- C1 Hf4 N1 Sn2 in P-3m1, #164: PET-OMat-S (machine-learned potential) (remark: without LO-TO splitting) highest Γ-point phonon frequency 592 cm-1